DFT results

r²SCAN gives FeSiN₂ in Pna2₁, No. 33 a formation enthalpy of -0.73 eV/atom.
r²SCAN gives Ba3HgSnSe2S2F4 in C2221 a formation enthalpy of -2.45 eV/atom.
r²SCAN gives LiNi₂O₄ spinel a formation enthalpy of -1.32 eV/atom.
r²SCAN predicts that RaAcS₂ in R3̄m, No. 166 has a formation enthalpy of -2.27 eV/atom.